DFT results

| compound | space group | case | method | remark | result |
|---|---|---|---|---|---|
| Rb2PdCl2FBr | Amm2 | - | PET-MAD-S 1.6+D3(BJ) (machine-learned potential) | doubtful: the cell and its end members may not have kept one structure | enthalpy of mixing ΔH_mix from the Amm2 end members Rb2PdF3Br and Rb2PdCl3Br 12.86 meV atom⁻¹ |
| La3AlO | Pm-3m | +3.38% shear, axes [110] and [001] | PET-MAD-S 1.6 (machine-learned potential) | without LO-TO splitting | ω_max(Γ) 323 cm⁻¹ |
| MgRh2In | Fm-3m | - | N12 | - | density of electronic states g(E) within roughly 0.2 eV on either side of the Fermi level 0.344 states/eV per atom; mean Fermi velocity ⟨vF⟩ 6.681 10⁵ m/s |
| ordered Mg0.4Cd0.6S0.4Te0.6 | Imm2 | - | HSE06 | - | heat of formation -0.86 eV per atom |
| ordered GaP0.25As0.25Sb0.5 | Pmm2 | - | HSE06 | - | computed energy gap 1.01 eV |
| Ag2Ga3 | P-3m1 | - | PBEsol | without LO-TO splitting | ω_max(Γ) 171 cm⁻¹ |
| Sc2ZrN3 | Immm | - | MACE-MPA-0 (machine-learned potential) | - | bulk modulus B 216 GPa |
| MnZnSn | P4/nmm | with the lattice vectors of MnZnGe | PBEsol+DMFT | - | computed energy gap 0.00 eV |
| FeCo2Pb | Fm-3m | - | PBEsol | without LO-TO splitting | ω_max(Γ) 203 cm⁻¹ |
| Sn3C2Ge | Imm2 | - | LAK | doubtful: it includes the strain energy of another functional's geometry | heat of formation 0.70 eV per atom |
| Ir2Au | Fd-3m | - | r2SCAN+rVV10 | - | cell volume per atom 16.3 A^3/atom |
| CsVTe2 | C2/c | - | PBEsol | - | cell volume per atom 37.3 A^3/atom |
| Ga4Al3NP6 | R3m | - | r2SCAN+rVV10 | - | computed energy gap 0.84 eV |
| ordered Zn0.25Hg0.75Te | P-43m | - | HSE06 | - | computed direct band gap 0.425 eV |
| La2AlSi | Pmc21 | - | HSEsol+SOC | - | computed energy gap 0.00 eV |
| Ga2AlN2As | P3m1 | - | r²SCAN | doubtful | ωp ∥ c 1.802 eV; ρλ along the c-axis 84.79 10⁻¹⁶ Ω m² |